First-principles data

Formula  Method  Remark  Result
melt-quenched amorphous Ge₂₃Ga₁₇Se₆₀  r²SCAN with HSE06's shift  a learned potential made the glass; this method failed a lab check: Tauc gap, between like materials  calculated Tauc gap 1.57 eV
melt-quenched amorphous 68Ta₂O₅–32Al₂O₃ (mol%)  r²SCAN with HSE06's shift  a learned potential made the glass  calculated Tauc gap 4.78 eV; refractive index at 633 nm 2.000
melt-quenched amorphous 52HfO₂–32.4TiO₂–15.6La₂O₃ (mol%)  r²SCAN with HSE06's shift  a learned potential made the glass  calculated Tauc gap 4.51 eV; refractive index at 633 nm 2.131
amorphous Si39Mg35B26 oxide  r²SCAN with HSE06's shift  a learned potential made the glass  calculated Tauc gap 6.45 eV; refractive index at 633 nm 1.551
melt-quenched amorphous Si₀.₈₉Al₀.₁₁O₀.₇₅₉N₀.₇₉  r²SCAN with HSE06's shift  a learned potential made the glass  calculated Tauc gap 5.21 eV; refractive index at 633 nm 1.804
melt-quenched amorphous 64.1HfO₂–25.4ZrO₂–10.5La₂O₃ (mol%)  r²SCAN with HSE06's shift  a learned potential made the glass  calculated Tauc gap 5.38 eV; refractive index at 633 nm 2.086
melt-quenched amorphous 81SnO₂–19Ga₂O₃ (mol%)  r²SCAN with HSE06's shift  a learned potential made the glass  calculated Tauc gap 2.46 eV; refractive index at 633 nm 2.020
melt-quenched amorphous Ge₄₀S₃₇Se₂₃  r²SCAN with HSE06's shift  a learned potential made the glass; this method failed a lab check: Tauc gap, between like materials  calculated Tauc gap 1.64 eV
melt-quenched amorphous Si₃₇Sb₂₀Te₄₃  r²SCAN with HSE06's shift  a learned potential made the glass; this method failed a lab check: Tauc gap, between like materials  calculated Tauc gap 0.857 eV
amorphous Si44Ge16Te40  r²SCAN with HSE06's shift  a learned potential made the glass; this method failed a lab check: Tauc gap, between like materials  calculated Tauc gap 0.801 eV
melt-quenched amorphous 83.9ZrO₂–7.5Al₂O₃–8.6MgO (mol%)  r²SCAN with HSE06's shift  a learned potential made the glass  calculated Tauc gap 5.22 eV; refractive index at 633 nm 2.091
melt-quenched amorphous 61.1HfO₂–30.1ZrO₂–3.6Ta₂O₅–5.2SiO₂ (mol%)  r²SCAN with HSE06's shift  a learned potential made the glass  calculated Tauc gap 5.17 eV; refractive index at 633 nm 2.096